Computed values

When SnGeSi<sub>4</sub> in P-1 (-1% [010] uniaxial strain) is calculated with GGA-PBEsol, the strain-induced change in total energy is 0.932 meV atom⁻¹ and the uniaxial stress σ (positive in tension) is -1.317 GPa.
When LiScTe<sub>4</sub> in P2<sub>1</sub>/c (shear strain of +0.75% between the [010] and [001] directions) is calculated with GGA-PBEsol, the nearest-neighbor distance averaged over all atoms is 2.818 Å, the minimum distance from Li to its nearest neighbors is 2.870 Å and the longest Li bond length in the first coordination shell is 2.947 Å.
We ran GGA-PBEsol on CsCa2Nb3O10 in P4/mmm and found that its average electron effective mass is 0.44 m_0.
We ran r²SCAN on rock-salt RbCl in Fm-3m (at 6 GPa) and found that its computed minimum vertical band gap is 6.313 eV. Experiment gives RbCl (Fm-3m) at ambient pressure a band gap of 8.29 eV.
When alpha-Si<sub>3</sub>N<sub>4</sub> in P31c (shear strain of +5.4% between the [0001] and [1-100] directions) is calculated with SevenNet-0 (machine-learned potential), the strain-induced change in total energy is 11.23 meV atom⁻¹ and the shear stress σ<sub>s</sub> is 6.249 GPa.
We ran EAM (force field) on Pt2NiCu9 in P4/mmm and found that its cell volume per atom is 11.7 Å3/atom.
When Fe<sub>3</sub>Co<sub>2</sub>Ni in P4/mmm (+1.5% equibiaxial strain in (001)) is calculated with GGA-PBE, the perpendicular strain ε<sub>⊥</sub> along the (001) normal is -2.330 %.
When MgZn<sub>5</sub>S<sub>6</sub> in P3m1 is calculated with LDA (VWN), the computed minimum vertical band gap is 2.056 eV.